At the DFT (r2SCAN) level, tetragonal ScV2Ga4 (I4/mmm) shows a bulk modulus of 110 GPa.
According to DFT (r2SCAN), Co2FeSi (Fm-3m) has a bulk modulus of 227 GPa.
According to DFT (r2SCAN), perovskite lanthanum tungsten nitride has a bulk modulus of 182 GPa.
At the DFT (r2SCAN) level, MnFe4Ga (P-1) shows a bulk modulus of 135 GPa.